First-principles data

Calculations on alpha-germanium monotelluride with HSEsol yield a calculated smallest direct gap of 0.726 eV.
Calculations on ordered Sn0.5Si0.5O2 (P2) (ε_biax = +2% in the (001) plane) with PBE (remark: doubtful) yield a m_h* (harmonic average over directions) of 7.369 m0.
With revPBE, we obtain for InAlN2 (P3m1) (+1% biaxial strain in the (0001) plane, other dimensions held) an energy difference ΔE with respect to the unstrained lattice of 2.621 meV atom⁻¹ and an average of the two in-plane principal stresses (tension taken as positive) of 2.989 GPa.
With PBEsol, we obtain for spinel VMg2O4 (spin-polarized, FM) a spin polarisation in the vicinity of the Fermi level of 99.86 % and a maximum site-projected spin moment of 0.943 μ_B.
Calculations on MoWGeSi3 (Cm) (+1.5% [100] uniaxial strain) with PBEsol yield a density of states N(E) averaged over approximately E_F ± 0.2 eV of 0.131 states/eV per atom, an energy difference ΔE with respect to the unstrained lattice of 4.218 meV atom⁻¹ and a longitudinal stress in uniaxial tension (+) or compression (−) of 6.513 GPa.
With PET-OMat-S (machine-learned potential), we obtain for Al8EuSr (Cmmm) a bulk elastic modulus of 56 GPa.
With LDA, we obtain for bismuth monoiodide (BiI) (P6_3/mmc) (remark: doubtful) a density of states N(E) averaged over approximately E_F ± 0.2 eV of 1.038 states/eV per atom.
Calculations on Al2LuLaO6 (I-42m) (3 GPa) with PBE yield a m_h* (harmonic average over directions) of 1.094 m0.
Calculations on Li2H2OS (Pm) with PBE yield a mean atomic volume of 11.5 Å^3/atom.
With BLYP, we obtain for Al4CuRh (I422) (+2% [001] uniaxial strain) (remark: doubtful: the k-mesh, or the interpolation on it, may be too coarse) a density of states N(E) averaged over approximately E_F ± 0.2 eV of 0.396 states/eV per atom.
Calculations on ordered Sn0.5Ge0.5Se (R-3m) (ε_biax = -1.2% in the (0001) plane) with PBE yield a length of lattice vector a of 4.090 Å, a c of 20.58 Å, a density of 5.835 g/cm³, a mean nearest-neighbour (NN) spacing of 2.884 Å, a shortest Sn–neighbor distance in the first coordination shell of 2.993 Å and a longest Sn bond length in the first coordination shell of 2.993 Å.
Calculations on Ti3SiO8 (P2/m) with LAK yield a calculated band gap E_g of 2.10 eV.